Simulation summary

compound & case & method & remark & result \\
\hline
non-crystalline In–Ga–Zn oxide with [In]:[Ga]:[Zn] = 2:1:3 & Zn atom (bonded to 4 O; 2.46 Å from the defect) at interstitial H (charge -1; as H on metal; nearest metals Zn at 1.6 Å, In at 1.9 Å, Zn at 2.4 Å, Zn at 2.5 Å and Ga at 2.9 Å) & HSE06 on r2SCAN geometries & such values missed their lab check; a learned potential made the glass; usually not the lowest form at this charge & ⁶⁷Zn quadrupole coupling constant (C_Q) 14.2 MHz \\
amorphous In-Zn oxide (In:Zn = 1:2) & Zn atom (bonded to 5 O; to 4 O without the defect; 2.55 Å from the defect) at an O vacancy (charge 0; the missing O was bonded to 2 In and 2 Zn; nearest metals In at 1.8 Å, Zn at 1.8 Å, Zn at 2.5 Å, In at 2.7 Å and Zn at 3.1 Å) & HSE06 on r2SCAN geometries & such values missed their lab check; a learned potential made the glass & ⁶⁷Zn quadrupole coupling constant (C_Q) -26.2 MHz \\
amorphous In-Ga-Zn oxide (In:Ga:Zn = 1:3:6) & Zn atom (bonded to 4 O; 3.70 Å from the defect) at interstitial H (charge +1; as a hydroxyl; nearest metals Ga at 2.5 Å, Zn at 2.6 Å, In at 3.0 Å, Zn at 3.0 Å and Zn at 3.1 Å) & LAK on r2SCAN geometries & such values missed their lab check; a learned potential made the glass & ⁶⁷Zn quadrupole coupling constant (C_Q) 16.9 MHz \\
amorphous In-Zn-O with In:Zn = 2:1 & Zn atom (bonded to 3 O and 1 H; to 4 O without the defect; 1.72 Å from the defect) at an O vacancy holding one H (charge +1; as H on metal; the missing O was bonded to 2 In and 2 Zn; nearest metals Zn at 1.8 Å, Zn at 2.0 Å, In at 2.1 Å, In at 3.0 Å and In at 3.7 Å) & DFT (r2SCAN) & such values missed their lab check; a learned potential made the glass; includes a lasting rearrangement of the glass & ⁶⁷Zn quadrupole coupling constant (C_Q) 20.5 MHz; electric field gradient asymmetry parameter 0.88 \\
amorphous Ga-Zn-O with Ga:Zn = 1:2 & Zn atom (bonded to 4 O; 3.78 Å from the defect) at an O vacancy (charge +2; the missing O was bonded to 2 Ga and 1 Zn; nearest metals Zn at 2.8 Å, Ga at 2.9 Å, Ga at 3.0 Å, Zn at 3.0 Å and Ga at 3.3 Å) & DFT (r2SCAN) & such values missed their lab check; a learned potential made the glass; includes a lasting rearrangement of the glass & ⁶⁷Zn quadrupole coupling constant (C_Q) 26.7 MHz; electric field gradient asymmetry parameter 0.49 \\
amorphous In-Zn-O with In:Zn = 1:3 & Zn atom (bonded to 4 O at 1.95 to 2.02 Å), defect-free quenched configuration #6 & HSE06 on r2SCAN geometries & such values missed their lab check; a learned potential made the glass & ⁶⁷Zn quadrupole coupling constant (C_Q) 15.3 MHz \\
amorphous Ga-Zn oxide (Ga:Zn = 1:5) & Zn atom (bonded to 4 O; 3.08 Å from the defect) at interstitial H (charge -1; as a hydroxyl; nearest metals Zn at 2.4 Å, Zn at 2.5 Å, Zn at 2.5 Å, Zn at 2.8 Å and Zn at 3.1 Å) & DFT (r2SCAN) & such values missed their lab check; a learned potential made the glass; it may ionize in a larger cell; metals trap two of the electrons, and in HSE06 such forms are almost never as stable as charge +1 & ⁶⁷Zn quadrupole coupling constant (C_Q) 10.5 MHz; electric field gradient asymmetry parameter 0.16 \\
amorphous In-Ga-Zn oxide (In:Ga:Zn = 1:1:4) & Zn atom (bonded to 5 O; to 4 O without the defect; 3.48 Å from the defect) at interstitial H (charge -1; as a hydroxyl; nearest metals Zn at 2.3 Å, Zn at 2.7 Å, Zn at 2.7 Å, Ga at 2.8 Å and In at 2.8 Å) & DFT (r2SCAN) & such values missed their lab check; a learned potential made the glass; metals trap two of the electrons, and in HSE06 such forms are almost never as stable as charge +1; includes a lasting rearrangement of the glass & ⁶⁷Zn quadrupole coupling constant (C_Q) -11.9 MHz; electric field gradient asymmetry parameter 0.84 \\
amorphous Ga-Zn-O with Ga:Zn = 1:1 & Zn atom (bonded to 5 O at 1.98 to 2.18 Å), defect-free quenched configuration #6 & HSE06 on r2SCAN geometries & such values missed their lab check; a learned potential made the glass; the sign means little, as η is near 1 & ⁶⁷Zn quadrupole coupling constant (C_Q) -20.3 MHz \\
non-crystalline In–Ga–Zn oxide with [In]:[Ga]:[Zn] = 5:1:6 & Zn atom (bonded to 4 O; to 5 O without the defect; 2.78 Å from the defect) at an O vacancy holding two H (charge 0; as two H on metals; the missing O was bonded to 1 In and 2 Zn; nearest metals Zn at 1.9 Å, In at 2.1 Å, Zn at 2.1 Å, Zn at 2.8 Å and Zn at 3.0 Å) & DFT (r2SCAN) & such values missed their lab check; a learned potential made the glass; includes a lasting rearrangement of the glass & ⁶⁷Zn quadrupole coupling constant (C_Q) -23.3 MHz; electric field gradient asymmetry parameter 0.86 \\
non-crystalline In–Ga–Zn oxide with [In]:[Ga]:[Zn] = 1:1:2 & Zn atom (bonded to 4 O; 3.84 Å from the defect) at an O vacancy holding two H (charge 0; as two H on metals; the missing O was bonded to 1 In, 1 Ga and 2 Zn; nearest metals In at 2.1 Å, Zn at 2.1 Å, Zn at 2.1 Å, Ga at 2.5 Å and Zn at 3.4 Å) & LAK on r2SCAN geometries & such values missed their lab check; a learned potential made the glass & ⁶⁷Zn quadrupole coupling constant (C_Q) 21.4 MHz \\
InGaZnO$_4$ (amorphous, quench rate = 3 K/ps) & Zn atom (bonded to 5 O; to 4 O without the defect; 2.54 Å from the defect) at interstitial H (charge +1; as a hydroxyl; nearest metals Ga at 2.4 Å, Zn at 2.5 Å, In at 2.9 Å, Zn at 3.0 Å and Ga at 3.3 Å) & HSE06 on r2SCAN geometries & such values missed their lab check; a learned potential made the glass & ⁶⁷Zn quadrupole coupling constant (C_Q) -20.1 MHz \\
amorphous Ga-Zn oxide (Ga:Zn = 5:1) & Zn atom (bonded to 4 O; 2.83 Å from the defect) at an O vacancy (charge +2; the missing O was bonded to 2 Ga and 1 Zn; nearest metals Ga at 1.6 Å, Ga at 2.4 Å, Zn at 2.8 Å, Ga at 3.4 Å and Ga at 3.6 Å) & LAK on r2SCAN geometries & such values missed their lab check; a learned potential made the glass & ⁶⁷Zn quadrupole coupling constant (C_Q) 30.2 MHz \\
amorphous In-Zn-O with In:Zn = 1:5 & Zn atom (bonded to 4 O at 1.93 to 2.14 Å), defect-free quenched configuration #5 & DFT (r2SCAN) & such values missed their lab check; a learned potential made the glass & ⁶⁷Zn quadrupole coupling constant (C_Q) 31.0 MHz; electric field gradient asymmetry parameter 0.66 \\
amorphous In-Ga-Zn oxide (In:Ga:Zn = 1:4:1) & Zn atom (bonded to 5 O; 2.80 Å from the defect) at interstitial H (charge -1; as H on metal; nearest metals Ga at 1.6 Å, Ga at 1.8 Å, Zn at 2.8 Å, Ga at 3.1 Å and In at 3.2 Å) & DFT (r2SCAN) & such values missed their lab check; a learned potential made the glass; usually not the lowest form at this charge & ⁶⁷Zn quadrupole coupling constant (C_Q) 14.6 MHz; electric field gradient asymmetry parameter 0.88 \\
non-crystalline In–Ga–Zn oxide with [In]:[Ga]:[Zn] = 3:1:2 & Zn atom (bonded to 4 O; 3.00 Å from the defect) at an O vacancy with one H 4.0 Å away (charge -1; as H on metal; the missing O was bonded to 2 In and 2 Zn; the metals nearest to the vacant site are In at 1.3 Å, In at 1.7 Å, In at 2.8 Å, Zn at 3.8 Å and Ga at 3.8 Å) & HSE06 on r2SCAN geometries & such values missed their lab check; a learned potential made the glass; metals trap two of the electrons, and in HSE06 such forms are almost never as stable as charge +1 & ⁶⁷Zn quadrupole coupling constant (C_Q) -10.7 MHz \\
non-crystalline In–Ga–Zn oxide with [In]:[Ga]:[Zn] = 2:1:1 & Zn atom (with a share of the trapped electrons; neighbours O at 1.96 and 1.98 Å; H at 2.00 Å; nearest metal Ga at 2.47 Å; 1.53 Å from the defect) at an O vacancy holding one H (charge -1; as H on metal; the missing O was bonded to 1 In, 1 Ga and 1 Zn; nearest metals Zn at 1.5 Å, Ga at 1.8 Å, In at 2.0 Å, Ga at 2.7 Å and Zn at 3.5 Å) & DFT (r2SCAN) & such values missed their lab check; a learned potential made the glass; the structure isn't a minimum in HSE06; it may ionize in a larger cell; metals trap two of the electrons, and in HSE06 such forms are almost never as stable as charge +1 & ⁶⁷Zn quadrupole coupling constant (C_Q) 42.1 MHz; electric field gradient asymmetry parameter 0.35 \\
non-crystalline In–Ga–Zn oxide with [In]:[Ga]:[Zn] = 2:1:2 & Zn atom (bonded to 5 O at 1.96 to 2.17 Å), defect-free quenched configuration #7 & DFT (r2SCAN) & such values missed their lab check; a learned potential made the glass & ⁶⁷Zn quadrupole coupling constant (C_Q) -8.3 MHz; electric field gradient asymmetry parameter 0.74 \\
amorphous In-Ga-Zn oxide (In:Ga:Zn = 2:3:1) & Zn atom (bonded to 4 O at 1.94 to 2.12 Å), defect-free, quenched sample 3 & DFT (r2SCAN) & such values missed their lab check; a learned potential made the glass & ⁶⁷Zn quadrupole coupling constant (C_Q) 21.8 MHz; electric field gradient asymmetry parameter 0.60 \\
non-crystalline In–Ga–Zn oxide with [In]:[Ga]:[Zn] = 4:1:1 & Zn atom (bonded to 4 O; 3.82 Å from the defect) at an O vacancy holding two H (charge +2; as one H on metal and a hydroxyl; the missing O was bonded to 3 In and 1 Zn; nearest metals In at 2.1 Å, In at 2.3 Å, Zn at 2.3 Å, In at 2.6 Å and Ga at 3.3 Å) & LAK on r2SCAN geometries & such values missed their lab check; a learned potential made the glass & ⁶⁷Zn quadrupole coupling constant (C_Q) -29.0 MHz \\
non-crystalline In–Ga–Zn oxide with [In]:[Ga]:[Zn] = 1:3:2 & Zn atom (bonded to 5 O; 3.79 Å from the defect) at an O vacancy (charge 0; the missing O was bonded to 2 In, 1 Ga and 1 Zn; nearest metals In at 1.8 Å, Zn at 1.9 Å, In at 2.3 Å, Zn at 3.2 Å and Ga at 3.2 Å) & HSE06 on r2SCAN geometries & such values missed their lab check; a learned potential made the glass; includes a lasting rearrangement of the glass & ⁶⁷Zn quadrupole coupling constant (C_Q) 27.9 MHz \\
amorphous Ga-Zn oxide (Ga:Zn = 2:1) & Zn atom (bonded to 4 O at 1.90 to 2.15 Å), defect-free, quenched sample 3 & DFT (r2SCAN) & such values missed their lab check; a learned potential made the glass; the sign means little, as η is near 1 & ⁶⁷Zn quadrupole coupling constant (C_Q) 21.0 MHz; electric field gradient asymmetry parameter 0.90 \\
non-crystalline In–Ga–Zn oxide with [In]:[Ga]:[Zn] = 5:1:3 & Zn atom (bonded to 4 O; 3.90 Å from the defect) at an O vacancy holding one H (charge +1; as H on metal; the missing O was bonded to 4 In; nearest metals In at 2.0 Å, In at 2.0 Å, In at 2.3 Å, In at 3.6 Å and In at 3.6 Å) & DFT (r2SCAN) & such values missed their lab check; a learned potential made the glass & ⁶⁷Zn quadrupole coupling constant (C_Q) 14.5 MHz; electric field gradient asymmetry parameter 0.16 \\
amorphous In-Zn-O with In:Zn = 1:1 & Zn atom (bonded to 6 O; 2.90 Å from the defect) at interstitial H (charge +1; as a hydroxyl; nearest metals Zn at 2.5 Å, Zn at 2.5 Å, Zn at 2.5 Å, In at 2.7 Å and In at 2.8 Å) & HSE06 on r2SCAN geometries & such values missed their lab check; a learned potential made the glass; includes a lasting rearrangement of the glass; the sign means little, as η is near 1 & ⁶⁷Zn quadrupole coupling constant (C_Q) -10.0 MHz \\